nonpolar o-phase (Pbcn) ZrO2 (001) film with 6 layers of metal ions and vacuum on both sides, indices for (a, b, c) = (5.0, 5.6, 5.2) Å, 1 H2O(ads) per 28 Å² on each side by HSE06 on r2SCAN+rVV10 geometries (remark: the same calculation in r2SCAN+rVV10 missed its lab check; the Pbcn crystal isn't quite a minimum; it may have no barrier to the lower form; rough, as the bare film leaves this phase; only metastable) => energy change from the bare film (per H2O taken up, negative if favorable) -1.452 eV
free-standing Hf0.5Zr0.5O2 slab (parent phase: polar orthorhombic Pca21, orientation: (011), cation layers: 8), polar axis c, Hf and Zr in alternate planes, 1 × (3 O replaced by 2 N) on each face per 37 Å² cell by r2SCAN+rVV10 (remark: not checked against measurements; includes the effect of the field from its faces' net charge; the bare film is only metastable) => energy change from the bare film (per 3 O replaced by 2 N, taking up NH3 and giving off H2O, negative if favorable) 4.236 eV